DFT results

At the PBE0-D3(BJ)/SMD//B3LYP-D4 with no outer waters and a literature proton hydration energy level, the reaction [Sb(C₆H₆O₇)(OH)] + H₂O ⇌ [Sb(C₆H₄O₇)(H₂O)₂]⁻ + H⁺ in aqueous solution (ligand, in any protonation state: citrate) (remark: the same calculation in ωB97M-V/SMD missed its lab check; the method's mean absolute error on like measurements is 4.1 log units) shows a pKa at 25 °C of 7.2.